Simulation summary

1. ScNiGa3 (Pnma): r²SCAN electrons per atom (filled shells, Sc 3d) 1.9, band centre from the Fermi level (filled shells, Sc 3d) -1.87 eV, electrons per atom (filled shells, Ni 3d) 8.9, band centre from the Fermi level (filled shells, Ni 3d) -2.33 eV, electrons per atom (filled shells, Ga 4s) 1.1, band centre from the Fermi level (filled shells, Ga 4s) -6.71 eV
2. Y₃ZnIn₂ (P4/mmm): r²SCAN electrons per atom (filled shells, Y 4d) 2.2, band centre from the Fermi level (filled shells, Y 4d) -1.87 eV, electrons per atom (filled shells, Zn 3d) 9.9, band centre from the Fermi level (filled shells, Zn 3d) -7.26 eV, electrons per atom (filled shells, In 5s) 1.2, band centre from the Fermi level (filled shells, In 5s) -5.83 eV
3. Ag₅Br₅F₂ (C2/m): r²SCAN electrons per atom (filled shells, Ag 4d) 9.8, band centre from the Fermi level (filled shells, Ag 4d) -2.63 eV, electrons per atom (filled shells, Br 4p) 5.4, band centre from the Fermi level (filled shells, Br 4p) -2.86 eV, electrons per atom (filled shells, F 2p) 5.7, band centre from the Fermi level (filled shells, F 2p) -3.39 eV
4. RbMgScBr₆ (P3̄1c): r2SCAN+rVV10 electrons per atom (filled shells, Rb 4p) 6.0, band centre from the valence band top (filled shells, Rb 4p) -8.91 eV, electrons per atom (filled shells, Sc 3d) 1.5, electrons per atom (filled shells, Br 4p) 5.6, band centre from the valence band top (filled shells, Br 4p) -1.19 eV
5. FeAgZn2 (P4/mmm): r²SCAN electrons per atom (filled shells, Fe 3d) 6.9, band centre from the Fermi level (filled shells, Fe 3d) -2.75 eV, electrons per atom (filled shells, Ag 4d) 9.9, band centre from the Fermi level (filled shells, Ag 4d) -5.39 eV, electrons per atom (filled shells, Zn 3d) 10, band centre from the Fermi level (filled shells, Zn 3d) -7.68 eV
6. MgAg8Au2 (C2/m): r²SCAN electrons per atom (filled shells, Ag 4d) 9.9, band centre from the Fermi level (filled shells, Ag 4d) -4.85 eV, electrons per atom (filled shells, Au 5d) 9.8, band centre from the Fermi level (filled shells, Au 5d) -4.30 eV
7. Cs₂Nd₂US₆ (C2/m): r2SCAN+rVV10 electrons per atom (filled shells, S 3p) 4.8, band centre from the valence band top (filled shells, S 3p) -2.59 eV
8. C10H10BiN11 (Cmc21): r2SCAN+rVV10 electrons per atom (filled shells, Bi 6s) 1.9, band centre from the valence band top (filled shells, Bi 6s) -9.00 eV, electrons per atom (filled shells, Bi 6p) 1.6, band centre from the valence band top (filled shells, Bi 6p) -4.57 eV, electrons per atom (filled shells, C 2p) 2.9, band centre from the valence band top (filled shells, C 2p) -5.22 eV
9. BaAg₂F₅ (C2/m): r2SCAN+rVV10 electrons per atom (filled shells, Ag 4d) 9.6, band centre from the Fermi level (filled shells, Ag 4d) -2.24 eV, electrons per atom (filled shells, Ba 5p) 6.0, band centre from the Fermi level (filled shells, Ba 5p) -11.21 eV, electrons per atom (filled shells, F 2p) 5.7, band centre from the Fermi level (filled shells, F 2p) -3.90 eV
10. Tl₂YBiS₄ (P2/m): r2SCAN+rVV10 electrons per atom (filled shells, Tl 6s) 1.9, band centre from the valence band top (filled shells, Tl 6s) -4.52 eV, electrons per atom (filled shells, Tl 6p) 0.9, electrons per atom (filled shells, Y 4d) 1.7, electrons per atom (filled shells, Bi 6s) 2.0, band centre from the valence band top (filled shells, Bi 6s) -10.15 eV
11. MnV₂Se₄ (C2/m): r²SCAN electrons per atom (filled shells, Mn 3d) 5.3, band centre from the valence band top (filled shells, Mn 3d) -3.20 eV, electrons per atom (filled shells, V 3d) 3.7, band centre from the valence band top (filled shells, V 3d) -1.76 eV, electrons per atom (filled shells, Se 4p) 4.7, band centre from the valence band top (filled shells, Se 4p) -3.23 eV
12. KFeVS₃ (P2₁/m): r²SCAN electrons per atom (filled shells, S 3p) 4.8, band centre from the valence band top (filled shells, S 3p) -3.51 eV